PET-MAD-S 1.6 (machine-learned potential) run on MgCrO4 (magnesium chromate) (I4_1/amd, no. 141) finished: min. optical phonon freq. at Γ (imag. as negative) = 76.36 cm⁻¹
HSE12+SOC run on CdZn3Te4 (P-4m2, no. 115) finished: min. optical phonon freq. at Γ (imag. as negative) = 40.19 cm⁻¹